Computed values

## tetragonal Hf2CN in P4/nmm, No. 129, (110)-oriented surface, 9.1-Å-thick slab
r2SCAN meta-GGA results
⟨d_NN⟩: 2.196 Å
separation of the film's two opposite outermost atomic planes: 7.024 Å
minimum interatomic distance: 2.096 Å

## tetragonal Pt8Ni in I4/mmm, No. 139, (100)-oriented surface, 12.3-Å-thick slab
DFT (PBEsol) results
⟨d_NN⟩: 2.660 Å
separation of the film's two opposite outermost atomic planes: 10.78 Å
minimum interatomic distance: 2.601 Å

## CsCaSbBr6 in P312, (11-20) surface, 14.7 Å film
HSE06 hybrid DFT results
⟨d_NN⟩: 2.859 Å
separation of the film's two opposite outermost atomic planes: 14.42 Å
minimum interatomic distance: 2.491 Å

## rock-salt CeSb, (110)-oriented surface, 11.1-Å-thick slab
DFT (PBEsol) results
⟨d_NN⟩: 3.095 Å
separation of the film's two opposite outermost atomic planes: 8.942 Å
minimum interatomic distance: 3.040 Å

## monoclinic FeAsSe in P2_1/c, No. 14, (001)-oriented surface, 10.8-Å-thick slab
r2SCAN meta-GGA results
⟨d_NN⟩: 2.287 Å
separation of the film's two opposite outermost atomic planes: 9.148 Å
minimum interatomic distance: 2.223 Å

## YbSn3, (111) thin film, ~11 Å thick, outermost Sn replaced by Ge
DFT (PBEsol) results
⟨d_NN⟩: 2.949 Å
thickness between the outermost atoms: 8.008 Å
first-neighbor distance from a substitutional site to the film's host atoms: 3.091 Å

## MgScCu2, (10-10) thin film, ~11 Å thick, indexed on the ordered crystal's axes, outermost Cu replaced by Ag
DFT (PBEsol) results
⟨d_NN⟩: 2.571 Å
thickness between the outermost atoms: 10.50 Å
first-neighbor distance from a substitutional site to the film's host atoms: 2.674 Å

## hexagonal KZnP in P-6m2, No. 187, (11-20)-oriented surface, 10.1-Å-thick slab
HSE06 hybrid DFT results
⟨d_NN⟩: 2.582 Å
separation of the film's two opposite outermost atomic planes: 9.116 Å
minimum interatomic distance: 2.196 Å

## PtCuAl, (110) thin film, ~8 Å thick, outermost Cu replaced by Ag
DFT (PBEsol) results
⟨d_NN⟩: 2.501 Å
thickness between the outermost atoms: 7.528 Å
first-neighbor distance from a substitutional site to the film's host atoms: 2.673 Å

## orthorhombic PbSn2Te3 in Immm, No. 71, (010)-oriented surface, 15.9-Å-thick slab
HSE06 hybrid DFT results
⟨d_NN⟩: 3.062 Å
separation of the film's two opposite outermost atomic planes: 12.84 Å
minimum interatomic distance: 2.985 Å

## TaGeTe4 in Cmc21, sheet, 2 layers
r2SCAN+D3(BJ) results
⟨d_NN⟩: 2.755 Å
thickness between the outermost atoms: 15.35 Å
mean interlayer distance: 8.129 Å

## monoclinic Cd2Mn3O8 in C2/m, No. 12, (110)-oriented surface, 15.1-Å-thick slab
HSE06 hybrid DFT results
remark: not the ground state
⟨d_NN⟩: 1.895 Å
separation of the film's two opposite outermost atomic planes: 13.97 Å
minimum interatomic distance: 1.685 Å

## zinc-blende InP, (110)-oriented surface, 18.7-Å-thick slab
HSE06 hybrid DFT results
⟨d_NN⟩: 2.539 Å
separation of the film's two opposite outermost atomic planes: 17.12 Å
minimum interatomic distance: 2.510 Å

## tetragonal Zr2PdGa in P4/mmm, No. 123, (110)-oriented surface, 10.7-Å-thick slab
r2SCAN meta-GGA results
⟨d_NN⟩: 2.851 Å
separation of the film's two opposite outermost atomic planes: 8.722 Å
minimum interatomic distance: 2.797 Å

## TaCo6Ge6 in P6/mmm, (10-11) surface, 3.7 Å film
r2SCAN meta-GGA results
⟨d_NN⟩: 2.302 Å
separation of the film's two opposite outermost atomic planes: 3.867 Å
minimum interatomic distance: 2.211 Å

## tetragonal UCu2Si2 in I4/mmm, No. 139, (100)-oriented surface, 5.8-Å-thick slab
DFT (PBEsol) results
⟨d_NN⟩: 2.454 Å
separation of the film's two opposite outermost atomic planes: 4.031 Å
minimum interatomic distance: 2.321 Å

## In2AlNAs2 in P3m1, (11-20) surface, 5.9 Å film
r2SCAN meta-GGA results
⟨d_NN⟩: 2.282 Å
separation of the film's two opposite outermost atomic planes: 4.890 Å
minimum interatomic distance: 2.078 Å

## monoclinic ordered NiSe1.5S0.5 in C2/m, No. 12, 2D form, 1L
r2SCAN+D3(BJ) results
⟨d_NN⟩: 2.305 Å
thickness between the outermost atoms: 2.805 Å
a-axis lattice constant: 3.430 Å
lattice parameter b: 11.88 Å

## cubic Ca8Rh in Fm-3m, No. 225, (111)-oriented surface, 12.7-Å-thick slab
r2SCAN meta-GGA results
⟨d_NN⟩: 2.994 Å
separation of the film's two opposite outermost atomic planes: 9.538 Å
minimum interatomic distance: 2.709 Å

## NaGaO2, (010) thin film, ~7 Å thick, outermost Na replaced by Ag
DFT (PBEsol) results
⟨d_NN⟩: 1.899 Å
thickness between the outermost atoms: 5.981 Å
first-neighbor distance from a substitutional site to the film's host atoms: 2.188 Å

## Sr2Rh, (111) thin film, ~8 Å thick, outermost Sr replaced by La
DFT (PBEsol) results
⟨d_NN⟩: 3.102 Å
thickness between the outermost atoms: 6.159 Å
first-neighbor distance from a substitutional site to the film's host atoms: 3.047 Å

## rhombohedral Li3CuCl4 in R3m, No. 160, (11-20)-oriented surface, 9.5-Å-thick slab
HSE06 hybrid DFT results
⟨d_NN⟩: 2.301 Å
separation of the film's two opposite outermost atomic planes: 7.921 Å
minimum interatomic distance: 2.251 Å

## orthorhombic Ta5Nb6Pd in Immm, No. 71, (001)-oriented surface, 6.9-Å-thick slab
r2SCAN meta-GGA results
⟨d_NN⟩: 2.786 Å
separation of the film's two opposite outermost atomic planes: 4.577 Å
minimum interatomic distance: 2.751 Å

## MoRu2, (0001) thin film, ~13 Å thick, outermost Ru replaced by Fe
DFT (PBEsol) results
⟨d_NN⟩: 2.663 Å
thickness between the outermost atoms: 10.76 Å
first-neighbor distance from a substitutional site to the film's host atoms: 2.668 Å

## MgRuGa, (110) thin film, ~14 Å thick, outermost Ga replaced by In
DFT (PBEsol) results
⟨d_NN⟩: 2.578 Å
thickness between the outermost atoms: 11.92 Å
first-neighbor distance from a substitutional site to the film's host atoms: 2.709 Å

## orthorhombic Hf2ZrPt3Al3 in Amm2, No. 38
r2SCAN meta-GGA results
remark: doubtful: the cells may differ in a second way, such as a distortion that only some of them made, so their differences needn't come from the stated change
⟨d_NN⟩: 2.653 Å
a-axis lattice constant: 3.986 Å
lattice parameter b: 11.73 Å
lattice parameter c: 6.715 Å
average nearest-neighbor distance around Hf (CN = 11): 2.982 Å

## monoclinic Nb4W3Mo4 in C2/m, No. 12, (110)-oriented surface, 4.4-Å-thick slab
r2SCAN meta-GGA results
⟨d_NN⟩: 2.558 Å
separation of the film's two opposite outermost atomic planes: 3.536 Å
minimum interatomic distance: 2.496 Å

## hexagonal CaLaNi4Ge2 in P-6m2, No. 187, (11-20)-oriented surface, 4.1-Å-thick slab
r2SCAN meta-GGA results
⟨d_NN⟩: 2.453 Å
separation of the film's two opposite outermost atomic planes: 2.119 Å
minimum interatomic distance: 2.311 Å

## AgAl in P4/nmm, (100) surface, 8.6 Å film
r2SCAN meta-GGA results
⟨d_NN⟩: 2.754 Å
separation of the film's two opposite outermost atomic planes: 7.008 Å
minimum interatomic distance: 2.711 Å

## orthorhombic Hf2TaMoSi2 in Pmn2_1, No. 31, (100)-oriented surface, 5.3-Å-thick slab
r2SCAN meta-GGA results
⟨d_NN⟩: 2.605 Å
separation of the film's two opposite outermost atomic planes: 3.853 Å
minimum interatomic distance: 2.516 Å

## monoclinic AgBi2S3Cl in P2_1/m, No. 11, (010)-oriented surface, 6.0-Å-thick slab
DFT (PBEsol) results
⟨d_NN⟩: 2.533 Å
separation of the film's two opposite outermost atomic planes: 6.382 Å
minimum interatomic distance: 2.393 Å

## tetragonal Na2BaSiSe4 in I-42m, No. 121, (100)-oriented surface, 7.4-Å-thick slab
HSE06 hybrid DFT results
⟨d_NN⟩: 2.520 Å
separation of the film's two opposite outermost atomic planes: 6.696 Å
minimum interatomic distance: 2.250 Å